Computed values

Crystal  Symmetry  Case  Functional  Remark  Result
Sr2MnSeO6  I4/m, #87  -  r2SCAN  not the ground state  atomic volume 12 Å³ per atom
MgLa2Al  Fm-3m, #225  -  LDA  -  N(E) within ~0.2 eV of EF 0.809 states/eV per atom; average vF 3.098 10⁵ m/s; polycrystalline shear modulus in the Voigt-Reuss-Hill approximation 27.23 GPa; isotropic Young's modulus in the Voigt–Reuss–Hill (VRH) scheme 68.51 GPa; elastic stiffness c11 63.94 GPa; elastic stiffness c12 38.73 GPa
Ba2NF  R-3m, #166  at 8 GPa  DD-RSH-CAM  -  calculated direct band gap 2.237 eV
Sr2TeI2  P-3m1, #164  -  r²SCAN+D3(BJ)  -  E_form -2.1 eV per atom
Rh3Pd  I4/mmm, #139  -  PBEsol  -  atomic volume 14 Å³ per atom
W3MoS5Se3  P3m1, #156  -  B3LYP  -  calculated direct band gap 1.899 eV
HgYOSe  C2, #5  on the lattice of HgBiOSe  r2SCAN  doubtful; without LO-TO splitting  maximum zone-center phonon frequency (no LO-TO splitting) 501 1/cm
Be3Zn3S5Se  P3m1, #156  +1% biaxial strain in the (0001) plane  r2SCAN  -  strain energy 1.863 meV/atom; mean in-plane stress (negative in compression) 1.679 GPa